DFT results

compound	case	functional	remark	energy required to break the bond at T = 0 K [eV]
MoHCl$_{2}$ + Cl channel of gas-phase MoHCl$_{3}$ dissociation	-	PBE0-D3(BJ)//ωB97X-D3(BJ)	not checked against measurements	3.88
gas-phase dissociation ZrCl2(NMe2) → ZrCl(NMe2) + Cl	-	ωB97M-V//ωB97X-D3(BJ)	not checked against measurements; a ground state's spin is unsure	5.49
TeO + Br channel of gas-phase TeOBr dissociation	-	PBE0-D3(BJ)//ωB97X-D3(BJ)	not checked against measurements	2.14
the gas-phase dissociation AlF2I → AlFI + F	-	CCSD(T)//ωB97X-D3(BJ)	not checked against measurements	6.61
gas-phase dissociation TiCl3(acac) → TiCl2(acac) + Cl	acac: acetylacetonato	PBE0-D3(BJ)//ωB97X-D3(BJ)	not checked against measurements	2.98
the gas-phase dissociation MnBr2 → MnBr + Br	-	CCSD(T)//ωB97X-D3(BJ)	not checked against measurements	3.90
SiClI + H channel of gas-phase SiHClI dissociation	-	ωB97M-V//ωB97X-D3(BJ)	not checked against measurements	1.93
loss of OH from Rh(OH)$_{2}$ to give Rh(OH) in the gas phase	-	CCSD(T)//ωB97X-D3(BJ)	not checked against measurements	3.39
gas-phase dissociation SnMe(NH2)3 → SnMe(NH2)2 + NH2	-	ωB97M-V//ωB97X-D3(BJ)	not checked against measurements	3.18
gas-phase dissociation Ir(thd)(CO) → Ir(CO) + thd	thd: 2,2,6,6-tetramethyl-3,5-heptanedionato	r2SCAN-D4//ωB97X-D3(BJ)	not checked against measurements	3.84
TaH + F channel of gas-phase TaHF dissociation	-	r2SCAN-D4//ωB97X-D3(BJ)	not checked against measurements; includes a large, rough spin-orbit shift; a ground state's spin is unsure	6.52
gas-phase dissociation GeMe2(NH2)2 → GeMe2(NH2) + NH2	-	B2GP-PLYP-D3(BJ)//ωB97X-D3(BJ)	not checked against measurements	3.71
the gas-phase dissociation Mo(iPrCp)H → Mo(iPrCp) + H	-	PBE0-D3(BJ)//ωB97X-D3(BJ)	not checked against measurements; a ground state's spin is unsure	3.06
gas-phase dissociation GeMe3(OSiH3) → GeMe3 + SiH3O	-	PBE0-D3(BJ)//ωB97X-D3(BJ)	not checked against measurements	4.63
gas-phase dissociation GeCl2(NEt2) → GeCl2 + NEt2	-	PBE0-D3(BJ)//ωB97X-D3(BJ)	not checked against measurements	1.23
gas-phase dissociation RuCpEt → RuCp + C2H5	-	B2GP-PLYP-D3(BJ)//ωB97X-D3(BJ)	not checked against measurements	3.20
FeCl(CO) + Cl channel of gas-phase FeCl$_{2}$(CO) dissociation	-	B2GP-PLYP-D3(BJ)//ωB97X-D3(BJ)	not checked against measurements; spin-contaminated	3.81
gas-phase dissociation SiF2(OiPr) → SiF(OiPr) + F	-	CCSD(T)//ωB97X-D3(BJ)	not checked against measurements	4.49
the gas-phase dissociation GeH2(GeH3) → GeH2 + GeH3	-	B2GP-PLYP-D3(BJ)//ωB97X-D3(BJ)	not checked against measurements	2.00
gas-phase dissociation TeHEt → TeH + C2H5	-	B2GP-PLYP-D3(BJ)//ωB97X-D3(BJ)	not checked against measurements	2.09
dissociation of an isolated Mn(allyl) molecule into atomic manganese and an allyl radical	-	B2GP-PLYP-D3(BJ)//ωB97X-D3(BJ)	not checked against measurements	0.96
MoF(NH$_{2}$) + F channel of gas-phase MoF$_{2}$(NH$_{2}$) dissociation	-	B2GP-PLYP-D3(BJ)//ωB97X-D3(BJ)	not checked against measurements	5.50
AlFCl + H channel of gas-phase AlHFCl dissociation	-	CCSD(T)//ωB97X-D3(BJ)	not checked against measurements	3.63
gas-phase dissociation MoO2Cl2(NHMe2) → MoO2Cl2 + HNMe2	-	r2SCAN-D4//ωB97X-D3(BJ)	not checked against measurements	0.91
CF$_{3}$CHCF$_{3}$ + H channel of gas-phase CF$_{3}$CH$_{2}$CF$_{3}$ dissociation	parent molecule: 1,1,1,3,3,3-hexafluoropropane	r2SCAN-D4//ωB97X-D3(BJ)	not checked against measurements	4.23
the gas-phase dissociation SbCl3(NH3) → SbCl2(NH3) + Cl	-	r2SCAN-D4//ωB97X-D3(BJ)	not checked against measurements	3.48
the gas-phase dissociation Ta(NH2)2 → Ta(NH2) + NH2	-	ωB97M-V//ωB97X-D3(BJ)	not checked against measurements	4.38
the gas-phase dissociation Ti(NMe2)(OH) → Ti(NMe2) + OH	-	ωB97M-V//ωB97X-D3(BJ)	not checked against measurements; a ground state's spin is unsure	5.22
gas-phase dissociation MoO2Cl(NMe2) → MoO2(NMe2) + Cl	-	PBE0-D3(BJ)//ωB97X-D3(BJ)	not checked against measurements	4.34
loss of NC$_{4}$H$_{8}$ from TiCl$_{3}$(NC$_{4}$H$_{8}$) to give TiCl$_{3}$ in the gas phase	ligand: pyrrolidino	B2GP-PLYP-D3(BJ)//ωB97X-D3(BJ)	not checked against measurements	3.43
gas-phase dissociation TiCl(OMe)2 → TiCl(OMe) + OCH3	-	B2GP-PLYP-D3(BJ)//ωB97X-D3(BJ)	not checked against measurements	4.65
gas-phase dissociation NHiPr → NiPr + H	parent molecule: isopropylaminyl radical	B2GP-PLYP-D3(BJ)//ωB97X-D3(BJ)	not checked against measurements	3.57